Computed values

Q: What does ωB97X-D3(BJ) give for the gas-phase conversion of GeH₃F to GeH₂F₂ via protonolysis by HF with release of H₂?
A: The r(Ge–H) of the reacting bond in the first reactant is 1.53 Å, the Mayer's bond order for the reacting germanium-hydrogen bond in the first-listed reactant is 0.95, the first reactant's Hirshfeld charge on germanium is 0.41 e, the d(H–F) of the reacting bond in the second reactant is 0.93 Å and the Mayer bond order of the second reactant's reacting hydrogen–fluorine bond is 0.97.

Task: estimate the ωB97X-D3(BJ) result for the oxidative addition reaction W(CO)₅ + GeH₄ → WH(GeH₃)(CO)₅ in the gas phase (remark: a species has a lower, rearranged form).
Answer: d(Ge–H) of the broken bond in the product 4.14 Å, Mayer bond order (MBO) of the cleaved Ge–H bond in the product 0.02, distance between the newly bonded W and Ge atoms in the product 2.67 Å, product Mayer bond order for the newly created W–Ge bond 0.66, distance between the newly bonded W and H atoms in the product 1.76 Å and product Mayer bond order for the newly created W–H bond 0.67

Task: estimate the ωB97X-D3(BJ) result for the gas-phase conversion of GeH₂Cl₂ to GeH₃Cl via protonolysis by H₂ with release of HCl.
Answer: newly formed Ge–H bond distance in product 1 1.53 Å, Mayer's bond order for the new germanium-hydrogen bond in the first-listed product 0.95, Hirshfeld charge q(Ge) in the first product 0.33 e, new H–Cl bond length in the second product 1.28 Å and Mayer bond order between the newly bonded H and Cl atoms in the second product 0.99